[LDA] cubic LiHgP [F-43m, cubic]: formation energy from the elements = -0.4 eV per atom
[AM05] B1 calcium telluride: formation energy from the elements = -1.7 eV per atom; vs experimental value: formation enthalpy -272.1 kJ/mol
[LDA+SOC] tetragonal TiTaMoAl [P4mm, tetragonal] (remark: doubtful: it includes the strain energy of another functional's geometry): formation energy from the elements = -0.3 eV per atom
[r2SCAN] tetragonal TiNbAl₂ [I-4m2, tetragonal]: formation energy from the elements = -0.4 eV per atom
[PBEsol] Ru2RhNi [P3m1]: formation energy from the elements = 0.0 eV per atom
[r2SCAN] rhombohedral VZrC₂ [R-3m, rhombohedral]: formation energy from the elements = -0.7 eV per atom
[PBEsol] MoPd3 [I4/mmm]: formation energy from the elements = -0.1 eV per atom
[MACE-MPA-0 (machine-learned potential)] Cr3Si-type V₃Au: formation energy from the elements = 0.0 eV per atom